Computed values

| Formula | Symmetry | System | Theory | Remark | Result |
|---|---|---|---|---|---|
| Al(N(CH3)2) adsorbed on Al-terminated NiAl(100) | - | - | r2SCAN+rVV10//rev-vdW-DF2 | the same calculation in rev-vdW-DF2 missed its lab check | energy of formation from Al(s), CH4(g), NH3(g) and H2(g) 0.48 eV |
| cassiterite (SnO2) | - | Cr_Sn defect, charge +2, spin 1, about C2v symmetry, nucleus: O with 2 Sn at 2.21 Å and 1 Cr at 2.26 Å, 2.26 Å from the atom with the most spin | hybrid DFT (HSE06) | - | isotropic ¹⁷O HFCC -27.6 MHz; electron–nuclear dipolar coupling constant T for ¹⁷O (A∥ = A_iso + 2T) -66.8 MHz; ¹⁷O CQ -13.4 MHz; quadrupolar asymmetry parameter ηQ 0.06; Voronoi atomic spin population ρ 0.923 electrons; integrated s spin density inside the atomic PAW sphere 0.014 electrons |
| the gas-phase oxidative addition Pt(PF3)3 + HI → PtHI(PF3)3 | - | - | ωB97X-D3(BJ) | the path may end in a higher isomer of the product | entropy of reaction at 298 K and 1 bar -164.4 J/(mol K); reaction zero-point energy change ΔE_ZPE 11.5 kJ mol⁻¹ |
| TS for the homogeneous vapor-phase exchange of ligands that converts RuOF4 and Al(CH3)2Cl into RuOClF3 and Al(CH3)2F | - | singlet PES, step 1/2 | ωB97X-D3(BJ) | - | r(Al–F) for the bond made in the reaction 2.05 Å; Mayer bond order of the Al–F bond formed in the reaction 0.24 |
| amorphous Ga-Zn oxide (Ga:Zn = 1:2) | - | Zn atom (bonded to 4 O; 3.38 Å from the defect) (the lower in shift of 2 such) at an O vacancy holding one H (charge +1; as H on metal; the missing O was bonded to 1 Ga and 2 Zn; nearest metals Ga at 1.8 Å, Zn at 1.9 Å, Zn at 2.4 Å, Zn at 3.3 Å and Zn at 3.4 Å) | DFT (r2SCAN) | not checked against measurements; a learned potential made the glass; without the cell's charged background, about 0.2 eV higher per unit of positive charge; with the core hole its sign may differ | initial-state ΔBE(Zn 1s) vs. the Zn mean in the defect-free film -0.04 eV; Zn 1s binding energy shift without final-state effects, relative to the same atom in the absence of the defect 0.11 eV |
| hydroxylated m-HfO2(-111) with terminal and bridging OH coverages of 2.3 and 2.3 nm⁻² | - | surface Hf atom (bonded to 6 O, and to N of the adsorbate; 1.8 Å below the adsorbate-free surface's top heavy atom; one of 2 alike) beside the adsorbed product of the step O-H* + Sn(NMe2)4 → O-Sn(NMe2)3* + HNMe2, adsorbate coverage of 0.76 per nm² | HSE06 ΔSCF on r2SCAN+rVV10 geometries | its lab check passed, but had no case like this; the product may have lower forms; less sure, as electrons probably drifted into a level that the hole pulls down; less sure for a transition metal in a compound | EB(Hf 4f7/2) − EB(substrate Hf 4f7/2) 0.11 eV |
| polar orthorhombic (Pca21) ZrO2 with Sr on 3.12% of the cation sites and Nb on 6.25% of the cation sites | - | stress-free, one quasi-random Zr29Nb2SrO64 cell, uniform polarization reversal with the polar and spacer layers swapping roles | DFT-PBEsol | not checked against measurements | energy barrier for polarization reversal 33.9 meV per formula unit; energy of the switched state referenced to the as-built state, dopants staying on the same sites -0.5 meV per formula unit; half the switched polarization along c 54.3 μC cm⁻² |
| Si–O bond breaking by H2O in the presence of assisting H3PO4 in aqueous solution for Si(CF3)(OH)2–OSiH3, a cluster model of a low-k film or silane monolayer | - | 3 added explicit waters, c(etchant) = 1 mol/L, associative path instead of the lowest path located | ωB97M-V/C-PCM//B3LYP-D4 | this method missed its lab check | activation free energy at 25 °C (largest rise from the reactants or any earlier minimum) 59.0 kJ mol⁻¹ |
| near-interfacial V_Si center in a Si2N2O-on-Si(001) stack | - | 2.3 Å on the Si side of interface 1, site bonded to 4 Si atoms | hybrid DFT (HSE06) | one site in one model; one charge is only metastable; a nearby site is lower; a lower state of another sort isn't counted; not converged with the cell's size; this method missed its lab check | defect level (-1/-2) above EV of silicon 1.18 eV; trap depth below the Si conduction band, -1/-2 transition -0.05 eV; defect level (-1/-2) above EV of a-Si2N2O 2.67 eV; EC − Et (-1/-2, a-Si2N2O) 2.33 eV |
| diamond cubic Si | No. 227 | Bi_Si–Si_i, total magnetization (μB): 0 for q = +1, 1 for q = 0, metastable minimum for q = +1 | DFT (r2SCAN) | it has rearranged away from the named sites; such values missed their lab check | PL band width W(0 K) for electron capture by the +1 state 0.05 eV; photoluminescence linewidth at 0 K for recombination of a valence-band hole with the defect in charge state 0 0.04 eV |
| bare alpha-Al2O3 (0001) | - | surface Al atom (bonded to 3 O, and to Br of the adsorbate; 0.4 Å above the adsorbate-free surface's top heavy atom; one of 3 alike) beside intact adsorbed TiBr4, adsorbate coverage of 0.73 per nm² | HSE06 ΔSCF on r2SCAN+rVV10 geometries | its lab check passed, but had no case like this; partly dissociated, with a bond stretched by over 18% | EB(Al 2p3/2) − EB(substrate Al 2p3/2) 0.33 eV |
| hydroxylated wz-ZnO(0001) (5.6 μ-OH nm⁻²) | - | N atom (in C3H10NOSn; bonded to 2 C and Sn, and to Zn of the surface) of the adsorbed product of the step O-SnMe(NMe2)2* + H2O → O-SnMe(NMe2)(OH)* + HNMe2 (earlier: SnMe(NMe2)3 binds at O-H and loses NMe2 as HNMe2), adsorbate coverage of 0.92 per nm² | r2SCAN ΔSCF on r2SCAN+rVV10 geometries | not checked against measurements; the slab has an unscreened polarization field; the product may have lower forms | core-level N 1s binding-energy shift (relative to N bonded to 2 C and Sn in gaseous SnMe(NMe2)3) -1.46 eV; initial-state part of the N 1s shift (relative to N bonded to 2 C and Sn in gaseous SnMe(NMe2)3) -0.24 eV; final-state (screening) part of the N 1s shift (relative to N bonded to 2 C and Sn in gaseous SnMe(NMe2)3) -1.22 eV |